Crystal, Case, Method, Remark, Result
amorphous In-Zn oxide (In:Zn = 1:2), "In atom (bonded to 5 O; 3.42 Å from the defect) at an O vacancy holding one H (charge +1; as H on metal; the missing O was bonded to 1 In and 3 Zn; nearest metals Zn at 1.9 Å, Zn at 1.9 Å, In at 2.4 Å, Zn at 2.8 Å and In at 3.0 Å)", LAK on r2SCAN geometries, "such values missed their lab check, which had only other elements; a learned potential made the glass; includes a lasting rearrangement of the glass", indium-115 quadrupolar coupling C_Q -279 MHz
protolytic elimination of H2 from RhH(PF3)4 + HCl to form RhCl(PF3)4 in the gas phase, -, ωB97M-V//ωB97X-D3(BJ), -, Eckart tunneling correction factor for the highest transition state at 100 °C 1.2; Eckart tunneling correction factor for the highest transition state at 200 °C 1.1; Eckart tunneling correction factor for the highest transition state at 300 °C 1.1; Eckart tunneling correction factor for the highest transition state at 400 °C 1.1
(2×1)-reconstructed Si(100) surface with each dimer atom capped by one F, "N atom (bonded to 2 C and Hf; N-C 1.45 Å, N-Hf 2.00 Å) of intact adsorbed HfCp(NMe2)3, coverage 0.85 per nm²", HSE06 ΔSCF on r2SCAN+rVV10 geometries, "not checked against measurements; partly dissociated, with a bond stretched by over 18%; at best metastable, as a reacted form is lower", "core-level N 1s binding-energy shift relative to N bonded to 2 C and Hf in gaseous HfCp(NMe2)3, a mean over 3 such atoms 1.10 eV"
regular C–O bond in the interfacial region of SiO2 on 4H-SiC(1-100), "0.4 Å into the amorphous SiO2 from interface 1, total charge 0, reaction: C-O + H2O → C-OH + H-O", r2SCAN + transition-state theory with a kT/h prefactor, one path at one site in one model; may include a change elsewhere in the stack; the products have a lower arrangement; not checked against measurements, log10 of the ZPE-corrected reverse rate constant in s⁻¹ at 125 °C -3.2; log10 of the ZPE-corrected reverse rate constant in s⁻¹ at 400 °C 3.6